First-principles data

| compound | symmetry | case | functional | relaxation volume change ΔV_rel on pairing [Å³] | maximum host-atom displacement [angstrom] | partial charge on aluminum from Bader analysis [e] | minimum Al-Cu distance [angstrom] | off-centre shift of aluminum relative to its lattice site [angstrom] | partial charge on phosphorus from Bader analysis [e] |
|---|---|---|---|---|---|---|---|---|---|
| copper | Fm3̄m | Al-P pair (Al on Cu's site and P on Cu's site), 3.65 Å pair in a 108-site cell, parent sites 3.57 Å apart, 4 host atoms common to both first shells | r2SCAN | 0.2 | 0.03 | 1.74 | 2.53 | 0.05 | -0.57 |